crystal & symmetry & system & method & remark & IP [eV] & measured \\
\hline
tetragonal Ca$_2$AsH & P4/nmm, no. 129 & (100) surface plane, slab thickness = 8.7 Å & r2SCAN+rVV10 & - & 3.1 & - \\
LaSO & Cmce & (110) surface, 10.7 Å film & PBEsol+D3(BJ) & - & 3.5 & - \\
monoclinic Eu$_2$CN$_2$Cl$_2$ & C2/m, no. 12 & (100) surface plane, slab thickness = 9.4 Å & HSE12 & - & 3.5 & - \\
monoclinic AgGe$_2$As$_3$ & Cc, no. 9 & (010) surface plane, slab thickness = 12.2 Å & DFT-HSE06 & - & 4.9 & - \\
rhombohedral CdI$_2$ & R-3m, no. 166 & two-dimensional structure, number of layers: 4 & SCAN+rVV10 & - & 6.6 & - \\
rhombohedral La$_2$FePdO$_6$ & R-3, no. 148 & (11-20) surface plane, slab thickness = 5.6 Å & r2SCAN+rVV10 & not the ground state & 5.3 & - \\
orthorhombic Ag$_2$GeS$_2$Se & Cmc2$_1$, no. 36 & (110) surface plane, slab thickness = 12.0 Å & DFT-PBEsol & - & 5.5 & - \\
tetragonal Cs$_2$ReFBr$_5$ & I4mm, no. 107 & (100) surface plane, slab thickness = 3.7 Å & r2SCAN+D3(BJ) & not the ground state & 5.7 & - \\
trigonal RbGeO$_6$I & P312, no. 149 & (11-20) surface plane, slab thickness = 10.1 Å & DFT-PBEsol & - & 6.5 & - \\
rhombohedral Mg$_2$Cd$_3$S$_4$Se & R3m, no. 160 & (11-20) surface plane, slab thickness = 8.2 Å & TPSS & - & 6.0 & - \\
brookite TiO$_2$ & - & (010) surface plane, slab thickness = 9.2 Å & DFT-HSE06 & - & 9.0 & TiO2 (anatase, I41/amd): ionisation energy = 7.3 eV (valence band maximum relative to vacuum) \\
orthorhombic GeSi$_3$ & Pmmn, no. 59 & (100) surface plane, slab thickness 11.7 Å, H-passivated & DFT-PBEsol & - & 4.5 & - \\
rhombohedral Sn$_3$S$_4$Se$_2$ & R3, no. 146 & two-dimensional structure, number of layers: 2 & DFT (LDA) & doubtful & 6.3 & - \\
tetragonal Pb$_3$SnSe$_4$ & I4/mmm, no. 139 & (100) surface plane, slab thickness = 6.1 Å & BEEF-vdW & - & 4.5 & - \\
HgZnSe$_2$ & - & thin film exposing the (100) face, thickness ≈ 11 Å, indexed as {10-10} in the underlying hexagonal cell & SCAN+rVV10 & - & 5.7 & - \\
rhombohedral BaSrPBr & R3m, no. 160 & (11-20) surface plane, slab thickness = 9.0 Å & DFT-r2SCAN & - & 3.3 & - \\
triclinic NiCO$_5$ & P1, no. 1 & two-dimensional structure, 1L & DFT-HSE06 & doubtful: the run may have ended in a false, metastable or unconverged electronic or spin state & 6.6 & - \\
orthorhombic Tl$_2$Cu$_2$GeTe$_4$ & Fmm2, no. 42 & (110) surface plane, slab thickness = 16.5 Å & DFT-r2SCAN & - & 5.0 & - \\
rhombohedral MgCdSeTe & R3m, no. 160 & (11-20) surface plane, slab thickness = 4.4 Å & DFT-r2SCAN & - & 6.1 & - \\
monoclinic YBiO$_4$ & C2/c, no. 15 & (010) surface plane, slab thickness = 16.6 Å & vdW-DF3-opt2 & - & 7.3 & - \\
Sn2Ge3S2Se3 & Cm & (010) surface, 5.9 Å film & DFT-HSE06 & - & 4.8 & - \\
cubic RbKMnF$_6$ & F-43m, no. 216 & (110) surface plane, slab thickness = 11.8 Å & DFT-r2SCAN & - & 8.0 & - \\
hexagonal In$_3$P$_2$As & P6$_3$mc, no. 186 & (10-10) surface plane, slab thickness = 7.3 Å & DFT-r2SCAN & - & 5.2 & - \\
monoclinic TiGeN$_2$O & Cc, no. 9 & (010) surface plane, slab thickness = 6.0 Å & HISS & - & 6.6 & - \\
tetragonal Pb$_2$SSe & P4/nmm, no. 129 & (001) surface plane, slab thickness = 12.3 Å & DFT-r2SCAN & - & 4.6 & - \\
rhombohedral Ca$_2$SCl$_2$ & R-3m, no. 166 & two-dimensional structure, number of layers: 2 & HSE06+D3 & - & 7.8 & - \\
monoclinic KNaTl$_2$O$_2$ & Cm, no. 8 & (010) surface plane, slab thickness = 5.3 Å & r2SCAN+D3(BJ)-ATM & - & 3.4 & - \\
Ga3N2P & P3m1 & (11-20) surface, 10.2 Å film & HSE12 & - & 5.2 & - \\
SrO2 & Immm & (100) surface, 14.7 Å film & r2SCAN+D3(BJ)-ATM & - & 3.4 & - \\
orthorhombic CdHg$_4$SSe$_4$ & Imm2, no. 44 & (010) surface plane, slab thickness = 6.5 Å & DFT-HSE06 & - & 5.8 & - \\
monoclinic In$_2$Ga$_2$S$_3$Se$_3$ & C2, no. 5 & (100) surface plane, slab thickness = 9.5 Å & DFT-r2SCAN & - & 6.0 & - \\
matlockite-type BiOCl & - & two-dimensional structure, 1L & rev-vdW-DF2 & - & 7.6 & - \\